protonolysis reaction VCl4 + (CH3)2NNH2 → V(CH3N(CH3)NH)Cl3 + HCl in the gas phase; ωB97X-D3(BJ); V–Cl interatomic distance for the bond that reacts in the first reactant 2.12 angstrom; MBO(V–Cl) for the reacting bond in the first reactant 1.20; Hirshfeld charge of V in the first reactant 0.34 e; second reactant's reacting H–N bond length 1.01 angstrom; BO_Mayer(H–N) of the reacting bond in reactant 2 0.99
silyl-transfer reaction VOCl$_3$ + SiH$_2$Cl$_2$ → VO(SiHCl$_2$)Cl$_2$ + HCl in the gas phase; ωB97X-D3(BJ); V–Cl interatomic distance for the bond that reacts in the first reactant 2.12 angstrom; MBO(V–Cl) for the reacting bond in the first reactant 1.12; Hirshfeld charge of V in the first reactant 0.45 e; second reactant's reacting H–Si bond length 1.47 angstrom; BO_Mayer(H–Si) of the reacting bond in reactant 2 0.94
intermediate of the gas-phase ligand exchange VOCl3 + Al(N(CH3)2)3 → VO(N(CH3)2)Cl2 + Al(N(CH3)2)2Cl, singlet spin state, old bonds retained alongside the new; ωB97X-D3(BJ); scissile V–Cl bond distance 2.49 angstrom; V-Cl MBO (bond broken on reaction) 0.60; scissile Al–N bond distance 1.98 angstrom; Al-N MBO (bond broken on reaction) 0.54; V–N distance (bond formed in the reaction) 2.00 angstrom; Mayer bond order for the vanadium–nitrogen bond established in the course of the reaction 0.75